r2SCAN meta-GGA gives the Sn-F pair (Sn_Ga–F_i) in gallium nitride (charge 0, atom: N with 3 Ga at 1.96 to 1.97 Å and 1 Sn at 2.06 Å, 2.1 Å from the defect) a ground-state q_Bader(N) of -1.60 e and a change in N Bader charge relative to the perfect crystal of 0.01 e.

r²SCAN+rVV10//rev-vdW-DF2 gives BH* + * → B* + H* on Rh(111), with * a surface site (remark: the same calculation in rev-vdW-DF2 missed its lab check; the slab's lower magnetic state isn't used) a reaction barrier measured from the adsorbed reactant of 0.39 eV.

PBEsol on rescaled r²SCAN geometries predicts that an unsupported nanowire of diameter 0.45 nm with its axis along [110], made of iridium in Fm-3m (3 atoms per repeat) (remark: the relaxation wasn't fully converged; functionals differ widely on its moments) has a Fermi-level DOS per atom of 2.44 states/(eV atom).

B3LYP-D4/C-PCM with no outer waters gives [Sb(OH)3] in aqueous solution (trigonal pyramidal, singlet) a maximum harmonic vibrational wavenumber of 3773 cm⁻¹.

r2SCAN meta-GGA predicts that a regular Si-N bond near the interface of Si3N4 on the polar faces of GaN (1.1 Å into the amorphous Si3N4 from interface 2, the N face, (000-1), of GaN against Si3N4, total charge 0, reaction: Si-N + HF → Si-F + H-N) (remark: one path at one site in one model; the bonds that change differ from those named; may include a change elsewhere in the stack; not checked against measurements) has an initial-state energy on the reaction path, measured from the bare neutral site and isolated HF of -0.54 eV, an energy of the transition state with respect to the neutral site plus free HF of 2.38 eV and a final-state energy relative to the isolated neutral site and gas-phase HF of -0.86 eV.

HSE06 on r²SCAN geometries predicts that an O atom (bonded to 2 In and 2 Ga at 1.86 to 2.33 Å) in amorphous InGaZnO4 of low density (5.24 g/cm³) (defect-free, quenched sample 1) (remark: such values missed their lab check; a learned potential made the glass) has a nuclear quadrupole coupling constant C_Q of ¹⁷O of -4.10 MHz.

DD-PBE0 gives a single H2O inserted into amorphous In-Ga-Zn oxide (1:4:1 cation ratio) as an intact molecule or an OH pair (at a site beside a void where it rests at charge 0 as two hydroxyls, with O bonded to Ga at 2.01 Å, In at 2.11 Å, and O bonded to Ga at 1.93 Å, In at 2.33 Å) (remark: a learned potential made the glass; not checked against measurements, and a related check on crystals missed; one site in one model) a ΔE(molecule → 2 OH) of -0.71 eV.

r²SCAN+rVV10 gives a single adatom of Mo on the Cu(100) substrate capped with one pseudomorphic Zn layer (remark: the adatom is metastable, as it's lower once it enters or rearranges the surface; the adatom is partly embedded, or the surface buckles under it; the added element's arrangement is assumed) a d_min(adatom–Zn) at the lowest-energy adsorption site of 2.69 Å, a height above the topmost atom of the clean surface at the most stable adsorption site of 1.97 Å, an atoms-in-molecules (AIM) charge at the lowest-energy site of 0.24 e and an absolute value of the Hirshfeld-projected spin moment on the adatom, most stable site of 4.01 μ_B.